DFT results

compound, symmetry, system, functional, remark, result
(010)-oriented YSc₂CuAl₃Ge₂ surface, Amm2, 17.7 Å thick, OFR2, -, electronic DOS in a window of about ±0.2 eV centered on the Fermi energy 0.447 states/eV per atom
MoCo₈, I4/mmm, -, PBEsol, -, electronic DOS in a window of about ±0.2 eV centered on the Fermi energy 1.255 states/eV per atom; spin polarization near the Fermi level -52.68 %; max. atomic spin moment m_s 1.287 Bohr magnetons
Ti₂PdCu₂, P4/nmm, -, r2SCAN, -, electronic DOS in a window of about ±0.2 eV centered on the Fermi energy 0.454 states/eV per atom
Sr₂Sn₂Bi, Cmmm, -, r2SCAN, -, electronic DOS in a window of about ±0.2 eV centered on the Fermi energy 0.300 states/eV per atom
(001)-oriented BaNiGa₂ surface, Cmcm, 3.5 Å thick, HSE06, "doubtful: the k-mesh, or the interpolation on it, may be too coarse", electronic DOS in a window of about ±0.2 eV centered on the Fermi energy 0.434 states/eV per atom
YNi₂Sb₂, P4/nmm, -, HSE06, -, electronic DOS in a window of about ±0.2 eV centered on the Fermi energy 0.315 states/eV per atom
Ta4Mo, -, "(100) film, about 11 Å thick ({210} on the underlying cubic axes), with Nb for the outermost Ta", PBEsol, -, electronic DOS in a window of about ±0.2 eV centered on the Fermi energy 1.052 states/eV per atom
(112̄0)-oriented Zr₃MoAl₂N₂ surface, P3m1, 6.4 Å thick, r2SCAN, -, electronic DOS in a window of about ±0.2 eV centered on the Fermi energy 0.577 states/eV per atom
(110)-oriented WNi₃Zn₂ surface, P4/mmm, 3.8 Å thick, PBEsol, -, electronic DOS in a window of about ±0.2 eV centered on the Fermi energy 0.841 states/eV per atom
ZrSnS2Se2, C2/m, -, rVV10, -, electronic DOS in a window of about ±0.2 eV centered on the Fermi energy 0.245 states/eV per atom; polycrystalline shear modulus in the Voigt-Reuss-Hill approximation 17.10 GPa; modulus of elasticity (Hill average) 44.10 GPa; ν (Hill average) 0.289
(100)-oriented Ti₂Pd₂In surface, P4/mbm, 11.0 Å thick, PBEsol, -, electronic DOS in a window of about ±0.2 eV centered on the Fermi energy 1.241 states/eV per atom
(010)-oriented Ti₃MoC₄ surface, C2/m, 7.6 Å thick, BEEF-vdW, -, electronic DOS in a window of about ±0.2 eV centered on the Fermi energy 0.379 states/eV per atom
Hf₂Zr₂S₅Te₃, Pm, "isolated sheet, N = 3 layers", rVV10, -, electronic DOS in a window of about ±0.2 eV centered on the Fermi energy 0.123 states/eV per atom
Cu₅In, P6̄2m, -, SG4, -, electronic DOS in a window of about ±0.2 eV centered on the Fermi energy 0.301 states/eV per atom
(001)-oriented CoNiSi₂ surface, P2₁, 13.3 Å thick, r2SCAN, -, electronic DOS in a window of about ±0.2 eV centered on the Fermi energy 0.456 states/eV per atom
(010)-oriented Ca₂PtAu surface, Amm2, 5.8 Å thick, HSE06, -, electronic DOS in a window of about ±0.2 eV centered on the Fermi energy 0.304 states/eV per atom